Simulation summary

Crystal; Case; Method; Remark; Core-level Ge 3d5/2 binding energy (from the vacuum level of the adsorbate-free surface, calibrated to one measured line) [eV]; Core-level Ge 3d5/2 binding-energy shift (relative to the substrate's own line) [eV]
Ge(100)-(2×1), with one OH and one H on each dimer, and every OH on the same side of the row; "surface Ge atom (bonded to 3 Ge, and to N of the adsorbate; 1.6 Å below the adsorbate-free surface's top heavy atom) beside reacted Hf(NMe2)4 (turned into C8H26HfN4O (with H2O from the slab, on Ge and O)), coverage 0.78 per nm²"; PBEsol ΔSCF on r2SCAN+rVV10 geometries; "its lab check passed, but had no case like this; a 3p hole stands in for the 3d one; other products may be lower"; 34.24; 0.37